Calculated properties

DFT (r2SCAN) gives NaCuGaF6 (space group P-31c) a magnetic moment per atom of 0.1 μ_B/atom.
r2SCAN+rVV10 gives BeSe₂O₅ (space group No. 2) a V/N of 14 Å^3/atom.
r2SCAN shifted to the HSE06 gap + SOC predicts that PaOTeI (space group No. 160) has a theoretical optical absorption onset relative to Eg of 0.03 eV, a direct absorption edge (α = 10 μm⁻¹) of 1.03 eV, a direct contribution to the absorption coefficient at 589 nm of 25 per μm and a limiting efficiency of a 0.5-micrometre-thick solar cell based on the direct absorption spectrum of 17.9 %.
DFT (r2SCAN) predicts that AlPd₇P₂Te₂ (space group No. 139) has a palladium 4d occupation number per atom of 9.2, a centroid of the occupied Pd 4d PDOS (EF = 0) of -3.52 eV, an aluminum 3p occupation number per atom of 2.0, a centroid of the occupied Al 3p PDOS (EF = 0) of -3.91 eV, a phosphorus 3p occupation number per atom of 3.4 and a centroid of the occupied P 3p PDOS (EF = 0) of -4.10 eV.